Calculated properties

ScZn2 (P6/mmm), -1% biaxial strain in the (0001) plane by PBEsol → electronic density of states near the Fermi level (within about 0.2 eV) 0.688 states/eV per atom, average band velocity magnitude at EF 4.748 10⁵ m/s, total energy per atom referenced to zero strain 2.373 meV/atom, average in-plane stress (tensile positive) -2.147 GPa
monoclinic Zr2NiPb (P21/m, no. 11) by LDA → electronic density of states near the Fermi level (within about 0.2 eV) 1.063 states/eV per atom
Ni5PTe2 (I4/mmm) by r2SCAN → electronic density of states near the Fermi level (within about 0.2 eV) 0.576 states/eV per atom
trigonal NbWSSe3 (P3m1, no. 156), at p = 4 GPa by GFN1-xTB (tight binding) → electronic density of states near the Fermi level (within about 0.2 eV) 0.788 states/eV per atom
hexagonal CsBC (P-6m2, no. 187) by HSE06 → electronic density of states near the Fermi level (within about 0.2 eV) 0.028 states/eV per atom
tetragonal BaAuMg2Si (I4mm, no. 107), lattice parameters set to BaAuIn2Si values by r2SCAN → electronic density of states near the Fermi level (within about 0.2 eV) 0.391 states/eV per atom, intraband plasma frequency ωp (isotropic average) 4.146 eV, Drude ħω_p (ab-plane component) 3.719 eV, unscreened plasma frequency along c 4.890 eV, ρ × λ (directional average) 19.27 10⁻¹⁶ Ω m², (ρλ)_ab 21.14 10⁻¹⁶ Ω m²
cubic TaHfWMo (F-43m, no. 216) by r2SCAN → electronic density of states near the Fermi level (within about 0.2 eV) 1.122 states/eV per atom, average band velocity magnitude at EF 5.656 10⁵ m/s, Hill shear modulus 62.02 GPa, Hill-averaged Young's modulus 169.5 GPa, c11 302.7 GPa, c12 166.4 GPa
hexagonal Pd3In2Ge (P6/mmm, no. 191) by OFR2 → electronic density of states near the Fermi level (within about 0.2 eV) 0.535 states/eV per atom
rhombohedral LaBr2 (R3m, no. 160) by optB88-vdW (remark: doubtful: the average over energy may be far from the value at the Fermi level itself, and can even change the other way) → electronic density of states near the Fermi level (within about 0.2 eV) 1.535 states/eV per atom
hexagonal GaAs (P63/mmc, no. 194) by LDA → electronic density of states near the Fermi level (within about 0.2 eV) 0.414 states/eV per atom, average band velocity magnitude at EF 9.102 10⁵ m/s, ΔE relative to the ZB phase 286.6 meV/atom
tetragonal CaNiSn2Ge (I4mm, no. 107) by r2SCAN+rVV10 → electronic density of states near the Fermi level (within about 0.2 eV) 0.263 states/eV per atom
K2TaRuO6 (Fm-3m) by PBEsol → electronic density of states near the Fermi level (within about 0.2 eV) 0.441 states/eV per atom, electron spin polarization in an energy window around EF 22.92 %, largest atomic spin magnetic moment 0.729 μB
NiPtAl2 (P4/mmm), on the lattice of RuPtAl2 by optPBE-vdW → electronic density of states near the Fermi level (within about 0.2 eV) 0.405 states/eV per atom, average band velocity magnitude at EF 7.092 10⁵ m/s, largest atomic spin magnetic moment 0.000 μB
orthorhombic In3SbSe2 (Immm, no. 71), at p = 0.5 GPa by WC → electronic density of states near the Fermi level (within about 0.2 eV) 0.302 states/eV per atom
tetragonal BaPdZn2Si (I4mm, no. 107), sheared by +3% between the [110] and [001] axes by PBEsol → electronic density of states near the Fermi level (within about 0.2 eV) 0.459 states/eV per atom, total energy per atom referenced to zero strain 1.964 meV/atom, shear component of the stress tensor 1.080 GPa
tetragonal Ru2Ga3 (I4/mmm, no. 139), -0.75% uniaxial deformation along [100] by r2SCAN → electronic density of states near the Fermi level (within about 0.2 eV) 0.338 states/eV per atom, total energy per atom referenced to zero strain 0.573 meV/atom, axial stress under uniaxial loading (tensile positive) -1.789 GPa
HfZrB2 (Amm2) by HSE06 → electronic density of states near the Fermi level (within about 0.2 eV) 0.392 states/eV per atom, average band velocity magnitude at EF 5.495 10⁵ m/s
D022 NbAl3 by HSEsol → electronic density of states near the Fermi level (within about 0.2 eV) 0.074 states/eV per atom
rhombohedral Sc2SnAs (R-3m, no. 166) by r2SCAN → electronic density of states near the Fermi level (within about 0.2 eV) 0.345 states/eV per atom, average band velocity magnitude at EF 5.357 10⁵ m/s, intraband plasma frequency ωp (isotropic average) 3.603 eV, ρ × λ (directional average) 22.38 10⁻¹⁶ Ω m², (ρλ)_ab 17.79 10⁻¹⁶ Ω m²
Mo2Ni (I4/mcm), on the lattice of Ta2Ni by PBEsol → electronic density of states near the Fermi level (within about 0.2 eV) 1.140 states/eV per atom
trigonal Pb3Ge2Si (P3m1, no. 156), lattice parameters set to Sn3Ge2Si values by HSE06 → electronic density of states near the Fermi level (within about 0.2 eV) 0.045 states/eV per atom
hexagonal YZn2Al3 (P6/mmm, no. 191) by LDA → electronic density of states near the Fermi level (within about 0.2 eV) 0.389 states/eV per atom
hexagonal InVSe2 (P-6m2, no. 187), sheared by +1.5% between the [0001] and [1-100] axes by LDA → electronic density of states near the Fermi level (within about 0.2 eV) 0.559 states/eV per atom, average band velocity magnitude at EF 3.491 10⁵ m/s
tetragonal Ru3Al2Si (P4/mmm, no. 123) by PBEsol → electronic density of states near the Fermi level (within about 0.2 eV) 0.598 states/eV per atom, Hill shear modulus 125.7 GPa, Hill-averaged Young's modulus 320.6 GPa, c11 405.7 GPa, c12 163.7 GPa, c13 154.1 GPa
In4AsBi3 (R3m) by r2SCAN → electronic density of states near the Fermi level (within about 0.2 eV) 0.069 states/eV per atom
tetragonal PdCu4 (I4/m, no. 87), +2.25% uniaxial deformation along [001] by r2SCAN → electronic density of states near the Fermi level (within about 0.2 eV) 0.306 states/eV per atom, total energy per atom referenced to zero strain 1.552 meV/atom, axial stress under uniaxial loading (tensile positive) 1.866 GPa
trigonal CoNiCuAl2 (P3m1, no. 156) by rSCAN → electronic density of states near the Fermi level (within about 0.2 eV) 0.543 states/eV per atom
L12 TiIr3, -1% isotropic strain within the (111) plane by WC → electronic density of states near the Fermi level (within about 0.2 eV) 0.667 states/eV per atom, average band velocity magnitude at EF 4.919 10⁵ m/s
trigonal Sn2TiTe6 (P-3m1, no. 164) by rVV10 → electronic density of states near the Fermi level (within about 0.2 eV) 0.670 states/eV per atom, Hill shear modulus 10.64 GPa, Hill-averaged Young's modulus 28.76 GPa, c11 60.17 GPa, c12 24.42 GPa, c13 21.88 GPa
tetragonal FeCu2Ga4 (I4/mmm, no. 139), -2% isotropic strain within the (100) plane by SG4 → electronic density of states near the Fermi level (within about 0.2 eV) 0.484 states/eV per atom, total energy per atom referenced to zero strain 9.444 meV/atom, average in-plane stress (tensile positive) -5.564 GPa
rhombohedral ordered CdS0.4Se0.4Te0.2 (R3m, no. 160) by PBEsol → electronic density of states near the Fermi level (within about 0.2 eV) 0.158 states/eV per atom
tetragonal ordered Ta0.5Nb0.5Ni (P4/mmm, no. 123), lattice parameters set to TaNbRu2 values by LDA → electronic density of states near the Fermi level (within about 0.2 eV) 1.425 states/eV per atom, average band velocity magnitude at EF 2.537 10⁵ m/s